Simulation summary

| crystal | case | method | remark | result |
|---|---|---|---|---|
| Ag(111) (clean surface) | ordered monolayer of the alcohol C10H5F17O (R-OH → RO* + ½ H2, R = 1H,1H,2H,2H-perfluorodecyl), 2.32 molecules per square nanometre, with 1 in the computational cell | rev-vdW-DF2 | this kind of calculation missed its lab check; such changes were mostly too negative | change in work function on coating -0.08 eV |
| bare α-Al2O3(1-102) | ordered monolayer of the phosphonic acid C10H6F17O3P (R-PO(OH)2 → RPO3H* + H*, R = 1H,1H,2H,2H-perfluorodecyl, H* on a surface anion), 3.08 molecules per nm², 3 per cell | rev-vdW-DF2 | this kind of calculation missed its lab check; such changes were mostly too negative; protons moved, so the layer isn't quite the equation's product | change in work function on coating (the step in the vacuum level, with no band bending) 0.70 eV |
| clean wurtzite ZnO(10-10) | ordered monolayer of the carboxylic acid C5H10O2 (R-COOH → RCOO* + H*, R = butyl, H* on a surface anion), 3.98 molecules per square nanometre, with 2 in the computational cell | r2SCAN+rVV10 on rev-vdW-DF2 geometries | this kind of calculation missed its lab check; such changes were mostly too negative | change in work function on coating (the step in the vacuum level, with no band bending) -0.49 eV |
| bare AlN(10-10) | ordered monolayer of the thiol C11H22S (R-SH → RS* + H*, R = undec-10-enyl, H* on a surface anion), 3.24 molecules per nm², 1 per cell | optB88-vdW on rev-vdW-DF2 geometries | this kind of calculation missed its lab check; such changes were mostly too negative | change in work function on coating (the step in the vacuum level, with no band bending) -0.63 eV |
| (110)-oriented silicon passivated with one hydrogen atom on each topmost atom | ordered monolayer of the alkyne C10H18 (Si-H* + R-C≡CH → Si-CH=CHR*, R = octyl), 4.79 molecules per square nanometre, with 2 in the computational cell | r2SCAN+rVV10 on rev-vdW-DF2 geometries | this kind of calculation missed its lab check; such changes were mostly too negative | change in work function on coating (the step in the vacuum level, with no band bending) -1.13 eV |
| bare β-Mo₂N(001) | ordered monolayer of the phosphonic acid C6H7O3P (R-PO(OH)2 → RPO3H* + ½ H2, R = phenyl), 3.69 molecules per square nanometre, with 2 in the computational cell | BEEF-vdW on rev-vdW-DF2 geometries | this kind of calculation missed its lab check; r2SCAN+rVV10's magnetism here may be an artefact; such changes were mostly too negative; protons moved, so the layer isn't quite the equation's product | change in work function on coating -1.10 eV |
| hydroxylated monoclinic ZrO₂(-111) surface carrying 4.5 bridging OH per nm² | ordered monolayer of the aminosilane C12H29NSi (O-H* + R-SiMe2(NMe2) → O-SiMe2R* + HNMe2, R = octyl), 2.25 molecules per square nanometre, with 1 in the computational cell | BEEF-vdW on rev-vdW-DF2 geometries | this kind of calculation missed its lab check; such changes were mostly too negative; includes a rearrangement of the surface | change in work function on coating (the step in the vacuum level, with no band bending) 0.18 eV |
| bare CoSi2(111), ending in a Si-Co-Si trilayer | ordered monolayer of the carboxylic acid C13H26O2 (R-COOH → RCOO* + ½ H2, R = dodecyl), 3.28 molecules per square nanometre, with 2 in the computational cell | rev-vdW-DF2 | this kind of calculation missed its lab check; such changes were mostly too negative | change in work function on coating -2.26 eV |